DFT results

## STeTi (space group P2/m), I$_{Te}$, sublattice concentration 1/8
r²SCAN+D3(BJ) results
near-Fermi-level density of states (DOS, window half-width ≈ 0.4 eV): 0.427 states/eV per atom

## Co$_{15}$FeTi$_{16}$ (space group Fm$\bar{3}$m)
DFT-r2SCAN results
near-Fermi-level density of states (DOS, window half-width ≈ 0.4 eV): 0.602 states/eV per atom
spin polarisation of the electronic states near the Fermi level: 62.03 %
largest atomic spin magnetic moment: 1.434 μB